DFT (r2SCAN) gives Ca8InSn2 in C2/m, #12 a density of states at the Fermi level of 0.45 per eV per atom.

r2SCAN+U predicts that Rb3Cu2InF9 in C2/m has a density of states at the Fermi level of 0.056 per eV per atom.

DFT (r2SCAN) gives Pt3ScSi2 in C2/m, #12 a density of states at the Fermi level of 0.41 per eV per atom.

DFT (r2SCAN) predicts that NbNi2Pt2 in C2/c, #15 has a density of states at the Fermi level of 0.83 per eV per atom.

DFT (r2SCAN) gives BCFeLa in P4/nmm, #129 a density of states at the Fermi level of 0.31 per eV per atom.

DFT (r2SCAN) predicts that P3Pt4Sr2 in I-4m2, #119 has a density of states at the Fermi level of 0.53 per eV per atom.

DFT (r2SCAN) predicts that Al4La3 in Cmcm, #63 has a density of states at the Fermi level of 0.61 per eV per atom.

DFT (r2SCAN) predicts that As2Co4Y in P42/mnm, #136 has a density of states at the Fermi level of 0.62 per eV per atom.

DFT (r2SCAN) gives B2Co5Mg2Si in P4/mbm, #127 a density of states at the Fermi level of 0.22 per eV per atom.

DFT (r2SCAN) predicts that AuLa4Pd in P4/mcc, #124 has a density of states at the Fermi level of 0.65 per eV per atom.

DFT (r2SCAN) gives CFeY2Zn in P4/mmm, #123 a density of states at the Fermi level of 0.58 per eV per atom.

DFT (r2SCAN) predicts that Sc3CoGa5 in P-62m has a density of states at the Fermi level of 0.32 per eV per atom.

DFT (r2SCAN) gives GaMn2Nb in P4/mmm, #123 a density of states at the Fermi level of 0.61 per eV per atom.

DFT (r2SCAN) predicts that Pd2Sn9Sr3 in Immm, #71 has a density of states at the Fermi level of 0.42 per eV per atom.

DFT (r2SCAN) predicts that Al2EuPd3 in P6/mmm, #191 has a density of states at the Fermi level of 0.43 per eV per atom.

DFT (r2SCAN) predicts that La2RuZn in P21/m, #11 has a density of states at the Fermi level of 0.76 per eV per atom.